Calculated properties

r²SCAN run on tetragonal MgO₂Zn (#122) finished: mean atomic volume = 11.8 Å3/atom
r²SCAN run on orthorhombic AgLa₄NaO₈ (#65), without spin polarization finished: calculated bandgap energy = 1.64 eV
r²SCAN run on tetragonal BaMn₂P₂ (#139) (remark: without LO-TO splitting) finished: maximum zone-center phonon frequency (no LO-TO splitting) = 310 cm⁻¹
r²SCAN run on Y8SnTa3O21 (C2), (130) surface (remark: may be polar) finished: specific surface energy = 1.21 J m-2
r²SCAN run on YAg2Sn5Te8 (I4/mmm) finished: density = 6.49 g/cm3, ΔE vs. competing phases = 61 meV per atom, cohesive energy Ec = 3.15 eV atom⁻¹, total DOS at the Fermi energy = 0.33 per eV per atom
r2SCAN+rVV10 run on tetragonal CaGa₂Mg (#122) finished: density = 3.25 g/cm3, cohesive energy Ec = 2.56 eV atom⁻¹, total DOS at the Fermi energy = 0.427 per eV per atom
r²SCAN run on orthorhombic AlAu (#62) finished: bulk elastic modulus = 121 GPa
r²SCAN run on monoclinic Co₂O₄Tl (#11) finished: formation enthalpy = -1.17 eV atom⁻¹
r2SCAN+rVV10 run on HgBe3I6 (R-3) finished: mean atomic volume = 34.5 Å3/atom
r²SCAN run on tetragonal MgMoO₆Pt (#113) finished: rigidity modulus = 72 GPa, E = 192 GPa
r2SCAN+U run on rhombohedral Ba₃NiO₄ (#148), neutral missing nickel atom finished: net moment change per monovacancy (ΔM_vac) = 2 μ_B
r2SCAN+U run on triclinic GeO₃₂VW₇Y₇ (#1) finished: formation enthalpy = -2.80 eV atom⁻¹